Computed values

When osmium diboride (P6_3/mmc, hexagonal) is calculated with DFT-r2SCAN, the mass per unit volume is 12.98 g/cm³, the ΔE vs. competing phases is 13 meV/atom, the cohesive energy is 7.05 eV/atom and the total density of states (TDOS) at E_F is 0.31 per eV per atom. When OsB2 (orthorhombic, Pmmn) is measured, the density is 12.83 g/cm³ (theoretical density from lattice).

When Na2ErI4F (Immm, orthorhombic) is calculated with DFT-r2SCAN, the mass per unit volume is 4.10 g/cm³ and the ΔE vs. competing phases is 78 meV/atom.

We ran DFT-r2SCAN on umangite (Cu3Se2) and found that its mass per unit volume is 6.68 g/cm³, its ΔE vs. competing phases is -38 meV/atom, its cohesive energy is 3.54 eV/atom and its total density of states (TDOS) at E_F is 0.77 per eV per atom. When it is measured, the density is 6.604 g/cm³ (umangite, X-ray density).

When chalcopyrite NaPN2 (I-42d, tetragonal) is calculated with DFT-r2SCAN, the mass per unit volume is 3.17 g/cm³, the ΔE vs. competing phases is -210 meV/atom and the cohesive energy is 4.31 eV/atom.

When IrTe2 (P-1) is calculated with DFT-r2SCAN, the mass per unit volume is 9.84 g/cm³, the cohesive energy is 4.20 eV/atom and the total density of states (TDOS) at E_F is 0.279 per eV per atom. Experiment gives IrTe2 (P-3m1) a density of 10.3 g/cm³ (X-ray density).

When CuInSiTe4 (I-4, tetragonal) is calculated with r2SCAN+rVV10, the mass per unit volume is 5.51 g/cm³, the ΔE vs. competing phases is 18 meV/atom and the cohesive energy is 3.31 eV/atom.

We ran DFT-r2SCAN on Gd2CF (R-3m, rhombohedral) and found that its mass per unit volume is 8.50 g/cm³, its ΔE vs. competing phases is 71 meV/atom, its cohesive energy is 5.81 eV/atom and its total density of states (TDOS) at E_F is 0.32 per eV per atom.

When Th2N2Se (P-3m1, trigonal) is calculated with DFT-r2SCAN, the mass per unit volume is 9.32 g/cm³, the ΔE vs. competing phases is -305 meV/atom and the cohesive energy is 7.00 eV/atom. Measurements on Th2N2Se (P-3m1) find a density of 9.43 g/cm³ (Ce2O2S type, X-ray density, X-ray diffraction).

When CaRh2O4 (P2_1/m, monoclinic) is calculated with DFT-r2SCAN, the mass per unit volume is 5.89 g/cm³, the ΔE vs. competing phases is 49 meV/atom and the cohesive energy is 5.09 eV/atom.

We ran r2SCAN+rVV10 on Cu3Au-type NaPb3 and found that its mass per unit volume is 9.34 g/cm³, its ΔE vs. competing phases is -28 meV/atom, its cohesive energy is 2.76 eV/atom and its total density of states (TDOS) at E_F is 0.61 per eV per atom.

When SrPdBi (Pnma, orthorhombic) is calculated with r2SCAN+rVV10, the mass per unit volume is 8.59 g/cm³, the ΔE vs. competing phases is -25 meV/atom, the cohesive energy is 3.81 eV/atom and the total density of states (TDOS) at E_F is 0.56 per eV per atom.

When CoCuGa3 (P3m1, trigonal) is calculated with DFT-r2SCAN, the mass per unit volume is 7.89 g/cm³, the ΔE vs. competing phases is -20 meV/atom, the cohesive energy is 3.62 eV/atom and the total density of states (TDOS) at E_F is 0.25 per eV per atom.

When Mg3Ni2Rh2Sn5 (R3m) is calculated with DFT-r2SCAN, the mass per unit volume is 6.96 g/cm³, the cohesive energy is 3.78 eV/atom and the total density of states (TDOS) at E_F is 0.342 per eV per atom.

When ThRu2Si2 (I4/mmm, tetragonal) is calculated with DFT-r2SCAN, the mass per unit volume is 9.43 g/cm³, the cohesive energy is 6.56 eV/atom and the total density of states (TDOS) at E_F is 0.45 per eV per atom.

When KRh2As2 (I4/mmm, tetragonal) is calculated with DFT-PBE, the mass per unit volume is 5.97 g/cm³, the cohesive energy is 4.26 eV/atom and the total density of states (TDOS) at E_F is 0.33 per eV per atom.

We ran rev-vdW-DF2 on HfNI (R-3m) and found that its mass per unit volume is 8.56 g/cm³ and its ΔE vs. competing phases is 26 meV/atom.

We ran DFT-r2SCAN on Th2AsTe2 (Cmcm, orthorhombic) and found that its mass per unit volume is 8.30 g/cm³, its cohesive energy is 5.25 eV/atom and its total density of states (TDOS) at E_F is 0.283 per eV per atom.

When CaHgO2 (R-3m, rhombohedral) is calculated with DFT-r2SCAN, the mass per unit volume is 6.56 g/cm³, the ΔE vs. competing phases is -110 meV/atom and the cohesive energy is 3.98 eV/atom.

We ran DFT-PBE on CsPt3Ag2 (P6/mmm, hexagonal) and found that its mass per unit volume is 12.25 g/cm³, its cohesive energy is 3.66 eV/atom and its total density of states (TDOS) at E_F is 0.60 per eV per atom.

When Sc3OsPt2Sn3 (P-62m, hexagonal) is calculated with DFT-r2SCAN, the mass per unit volume is 10.32 g/cm³, the ΔE vs. competing phases is 4 meV/atom, the cohesive energy is 5.45 eV/atom and the total density of states (TDOS) at E_F is 0.33 per eV per atom.

When NaLiPtSb (F-43m, cubic) is calculated with r2SCAN+rVV10, the mass per unit volume is 8.30 g/cm³ and the total density of states (TDOS) at E_F is 0.352 per eV per atom.

When CaIn2O2Cl4 (C2/m, monoclinic) is calculated with vdW-DF-cx, the mass per unit volume is 3.72 g/cm³ and the ΔE vs. competing phases is 57 meV/atom.

When LuN (Fm-3m) is calculated with DFT-r2SCAN, the mass per unit volume is 11.81 g/cm³ and the cohesive energy is 6.63 eV/atom. Experimentally, it has a density of 11.6 g/cm³.

We ran DFT-r2SCAN on BaMo2As2 (P-3m1) and found that its mass per unit volume is 6.80 g/cm³, its cohesive energy is 4.25 eV/atom and its total density of states (TDOS) at E_F is 0.86 per eV per atom.